First-principles data

Within r²SCAN, Mg6Cu16Si7-type Hf6Ni16Ge7 is found to have a width of the photon-energy interval showing hyperbolic behaviour of 0.00 eV, a chroma of 6, a L* value of 78.8, a redness (a*) of 0.00, a yellowness (b*) of 6 and a lowest principal plasma energy of 2.20 eV.
Within r²SCAN, NbIrGe [Pnma, no. 62] is found to have a width of the photon-energy interval showing hyperbolic behaviour of 0.00 eV, a chroma of 3, a L* value of 79, a redness (a*) of -1, a yellowness (b*) of 3 and a lowest principal plasma energy of 1.54 eV.
Ca2Pd2Bi [Immm] was studied in r²SCAN, where its width of the photon-energy interval showing hyperbolic behaviour equals 1.03 eV, its chroma equals 8, its L* value equals 77, its redness (a*) equals -2, its yellowness (b*) equals 8 and its lowest principal plasma energy equals 0.65 eV.
Within r²SCAN, Sr3Zn2Bi4 [C2/m, no. 12] is found to have a width of the photon-energy interval showing hyperbolic behaviour of 0.28 eV, a chroma of 2, a L* value of 73, a redness (a*) of -2, a yellowness (b*) of -1 and a lowest principal plasma energy of 0.90 eV.
NbGa3 [I4/mmm] was studied in r²SCAN, where its width of the photon-energy interval showing hyperbolic behaviour equals 0.00 eV, its chroma equals 5, its L* value equals 77, its redness (a*) equals 3, its yellowness (b*) equals -4 and its lowest principal plasma energy equals 2.09 eV.
Within r²SCAN, Ti4SiN3 [P63/mmc] is found to have a width of the photon-energy interval showing hyperbolic behaviour of 0.00 eV, a chroma of 13, a L* value of 86, a redness (a*) of -6, a yellowness (b*) of 12 and a lowest principal plasma energy of 4.26 eV.
Within r²SCAN, Sc3Cu4Si4 [Immm, no. 71] is found to have a width of the photon-energy interval showing hyperbolic behaviour of 0.00 eV, a chroma of 2, a L* value of 76, a redness (a*) of -1, a yellowness (b*) of 1.9 and a lowest principal plasma energy of 2.40 eV.
Mg4Pt2GaGe [P-4m2, no. 115] was studied in r²SCAN, where its width of the photon-energy interval showing hyperbolic behaviour equals 0.00 eV, its chroma equals 3, its L* value equals 79, its redness (a*) equals 1, its yellowness (b*) equals -3 and its lowest principal plasma energy equals 3.67 eV.
Ta3Si2 [P4/mbm, no. 127] was studied in r²SCAN, where its width of the photon-energy interval showing hyperbolic behaviour equals 0.00 eV, its chroma equals 6, its L* value equals 79, its redness (a*) equals -1, its yellowness (b*) equals 6 and its lowest principal plasma energy equals 2.99 eV.
Ti3Mo13 [C2/m, no. 12] was studied in r2SCAN+rVV10, where its width of the photon-energy interval showing hyperbolic behaviour equals 0.00 eV, its chroma equals 1, its L* value equals 82, its redness (a*) equals 0.00, its yellowness (b*) equals 1 and its lowest principal plasma energy equals 4.86 eV.
CaZn2 [P6_3/mmc, no. 194] was studied in r²SCAN, where its width of the photon-energy interval showing hyperbolic behaviour equals 0.00 eV, its chroma equals 2, its L* value equals 86, its redness (a*) equals 1, its yellowness (b*) equals -2 and its lowest principal plasma energy equals 4.57 eV.
La5Ge5Si2 [C2/m, no. 12] was studied in r²SCAN, where its width of the photon-energy interval showing hyperbolic behaviour equals 0.00 eV, its chroma equals 2, its L* value equals 77, its redness (a*) equals -1, its yellowness (b*) equals 2 and its lowest principal plasma energy equals 2.00 eV.
Hg5Te4S [R3m] was studied in r2SCAN+rVV10, where its width of the photon-energy interval showing hyperbolic behaviour equals 0.00 eV, its chroma equals 6, its L* value equals 68, its redness (a*) equals -1, its yellowness (b*) equals 6 and its total solar absorptance of a smooth, flat surface equals 65 %.
Within r²SCAN, LaGeSb [Cmcm, no. 63] is found to have a width of the photon-energy interval showing hyperbolic behaviour of 0.70 eV, a chroma of 2, a L* value of 74, a redness (a*) of 2, a yellowness (b*) of 1 and a lowest principal plasma energy of 1.49 eV.
HgPb2Sb2 [R-3m, no. 166] was studied in r2SCAN+rVV10, where its width of the photon-energy interval showing hyperbolic behaviour equals 0.00 eV, its chroma equals 0.0, its L* value equals 92, its redness (a*) equals 0.00, its yellowness (b*) equals 0.0 and its lowest principal plasma energy equals 8.03 eV.
Within r²SCAN, PdTe4 [Pmna, no. 53] is found to have a width of the photon-energy interval showing hyperbolic behaviour of 0.00 eV, a chroma of 2, a L* value of 83, a redness (a*) of 1, a yellowness (b*) of 0.0 and a lowest principal plasma energy of 2.33 eV.
Y2GeAs [R-3m, no. 166] was studied in r2SCAN+rVV10, where its width of the photon-energy interval showing hyperbolic behaviour equals 0.00 eV, its chroma equals 7, its L* value equals 64, its redness (a*) equals 6, its yellowness (b*) equals 3 and its lowest principal plasma energy equals 2.61 eV.
Within r²SCAN, Pr3Rh7Pd2 [R-3m, no. 166] is found to have a width of the photon-energy interval showing hyperbolic behaviour of 0.00 eV, a chroma of 4, a L* value of 83, a redness (a*) of 3, a yellowness (b*) of 3 and a lowest principal plasma energy of 2.81 eV.
Y3Ti2N4 [P-3m1] was studied in r²SCAN, where its width of the photon-energy interval showing hyperbolic behaviour equals 0.00 eV, its chroma equals 28, its L* value equals 74, its redness (a*) equals 8, its yellowness (b*) equals 27 and its lowest principal plasma energy equals 1.85 eV.
TaNbC2 [R-3m] was studied in r²SCAN, where its width of the photon-energy interval showing hyperbolic behaviour equals 0.00 eV, its chroma equals 21, its L* value equals 75, its redness (a*) equals 5, its yellowness (b*) equals 20 and its lowest principal plasma energy equals 6.83 eV.
VCu [P4/nmm] was studied in r²SCAN, where its width of the photon-energy interval showing hyperbolic behaviour equals 0.00 eV, its chroma equals 1, its L* value equals 81, its redness (a*) equals 0.00, its yellowness (b*) equals 1 and its lowest principal plasma energy equals 2.87 eV.
Within r²SCAN, TaFeGe [Pnma] is found to have a width of the photon-energy interval showing hyperbolic behaviour of 0.00 eV, a chroma of 2, a L* value of 76, a redness (a*) of 1, a yellowness (b*) of 2 and a lowest principal plasma energy of 2.18 eV.
ScNi2B2C [I4/mmm, no. 139] was studied in r²SCAN, where its width of the photon-energy interval showing hyperbolic behaviour equals 0.00 eV, its chroma equals 4, its L* value equals 76, its redness (a*) equals 3, its yellowness (b*) equals 4 and its lowest principal plasma energy equals 4.56 eV.
Within r2SCAN+rVV10, Bi8Se9 [R-3m, no. 166] is found to have a width of the photon-energy interval showing hyperbolic behaviour of 0.00 eV, a chroma of 9, a L* value of 77, a redness (a*) of -1, a yellowness (b*) of -8 and a total solar absorptance of a smooth, flat surface of 51 %.
Y3Te3S [I4_132, no. 214] was studied in r²SCAN, where its width of the photon-energy interval showing hyperbolic behaviour equals 0.00 eV, its chroma equals 4, its L* value equals 59, its redness (a*) equals 4, its yellowness (b*) equals 1 and its lowest principal plasma energy equals 2.40 eV.
Within r²SCAN, Hf4SiN3 [P6_3/mmc, no. 194] is found to have a width of the photon-energy interval showing hyperbolic behaviour of 0.00 eV, a chroma of 1, a L* value of 86, a redness (a*) of 0.00, a yellowness (b*) of -1 and a lowest principal plasma energy of 4.57 eV.
Within r2SCAN+rVV10, Ga3Te [R-3m] is found to have a width of the photon-energy interval showing hyperbolic behaviour of 0.00 eV, a chroma of 2, a L* value of 90, a redness (a*) of 2, a yellowness (b*) of 0.0 and a lowest principal plasma energy of 7.25 eV.
Hf6C5N [C2/m, no. 12] was studied in r²SCAN, where its width of the photon-energy interval showing hyperbolic behaviour equals 0.00 eV, its chroma equals 4, its L* value equals 68.8, its redness (a*) equals 0.00, its yellowness (b*) equals 4 and its lowest principal plasma energy equals 4.50 eV.
Within r²SCAN, VMoAs2 [Pmc2_1, no. 26] is found to have a width of the photon-energy interval showing hyperbolic behaviour of 0.00 eV, a chroma of 5, a L* value of 74.5, a redness (a*) of 3, a yellowness (b*) of 4 and a lowest principal plasma energy of 0.94 eV.
In4BiSb3 [P-43m, no. 215] was studied in r2SCAN+rVV10, where its width of the photon-energy interval showing hyperbolic behaviour equals 0.00 eV, its chroma equals 4, its L* value equals 69, its redness (a*) equals 2, its yellowness (b*) equals 4 and its total solar absorptance of a smooth, flat surface equals 58 %.
Within r2SCAN+rVV10, α-Ti3AlC2 is found to have a width of the photon-energy interval showing hyperbolic behaviour of 0.00 eV, a chroma of 4, a L* value of 73, a redness (a*) of 2, a yellowness (b*) of -3 and a lowest principal plasma energy of 1.70 eV.
La4Zn2O [I4/mmm, no. 139] was studied in r²SCAN, where its width of the photon-energy interval showing hyperbolic behaviour equals 0.00 eV, its chroma equals 6, its L* value equals 81.7, its redness (a*) equals -5, its yellowness (b*) equals 3 and its lowest principal plasma energy equals 2.40 eV.